DFT results

Formula; Space group; Case; Method; Remark; Result
Ti4BN2; Cmcm; -; r²SCAN+D3(BJ); -; electronic density of states near the Fermi level (within about 0.4 eV) 0.437 states/eV per atom
InAgSe2; R-3m; bismuth dopant on a selenium site, substitution level 1/26; LDA; -; electronic density of states near the Fermi level (within about 0.4 eV) 0.342 states/eV per atom
Ca5Sr4Ba4; I4/m; -; PBEsol; -; "electronic density of states near the Fermi level (within about 0.4 eV) 1.578 states/eV per atom; isotropic shear modulus μ (Hill approximation) 5.04 GPa; isotropic Young's modulus in the Voigt–Reuss–Hill (VRH) scheme 13.35 GPa; C11 15.45 GPa; C12 9.96 GPa; C13 12.24 GPa"
Mo4Nb3Ti; Pmmm; -; MS-PBEl; -; electronic density of states near the Fermi level (within about 0.4 eV) 0.950 states/eV per atom
W3TaS3Se5; Pm; neutral selenium antisite on the sulfur site (site 1 of 3), supercell of 24 atoms; LDA; -; electronic density of states near the Fermi level (within about 0.4 eV) 0.286 states/eV per atom
VW2B2; P4/mbm; -; r²SCAN+SOC; -; electronic density of states near the Fermi level (within about 0.4 eV) 0.421 states/eV per atom
Ti4GeC2P; P-6m2; neutral vacancy on the carbon sublattice, supercell of 32 atoms; r²SCAN+D3(BJ); -; electronic density of states near the Fermi level (within about 0.4 eV) 0.440 states/eV per atom
NbWO5; P4/nmm; -; MS0; -; electronic density of states near the Fermi level (within about 0.4 eV) 0.297 states/eV per atom
NiSi; Pmmn; -; LDA; -; electronic density of states near the Fermi level (within about 0.4 eV) 0.289 states/eV per atom
Nb5Ba2O9; P4/mmm; lead dopant on a niobium site (5-fold site), substitution level 1/10; TASK; -; electronic density of states near the Fermi level (within about 0.4 eV) 0.185 states/eV per atom
ZrCr2Al4; I4/mmm; neutral Cr-on-Al antisite, 28-atom cell; PBEsol; -; electronic density of states near the Fermi level (within about 0.4 eV) 0.711 states/eV per atom
TaS2; R-3m; Sc substituting for Ta, 8.33% Sc; HSE06+D3(BJ); doubtful: the cells may differ in a second way, such as a distortion that only some of them made, so their differences needn't come from the stated change; electronic density of states near the Fermi level (within about 0.4 eV) 0.202 states/eV per atom
Sc4SiSe3; I4/mmm; -; WC; -; electronic density of states near the Fermi level (within about 0.4 eV) 0.408 states/eV per atom
Ti2GeN; R-3m; neutral vacancy on the germanium sublattice, supercell of 28 atoms; r²SCAN+rVV10; -; electronic density of states near the Fermi level (within about 0.4 eV) 0.596 states/eV per atom
Sn3Co2Y3; P-1; -; v2-sregTM; -; electronic density of states near the Fermi level (within about 0.4 eV) 0.664 states/eV per atom
1T-TiS2; P-3m1; Cd substituting for Ti, 1 in 9; rVV10; -; electronic density of states near the Fermi level (within about 0.4 eV) 0.309 states/eV per atom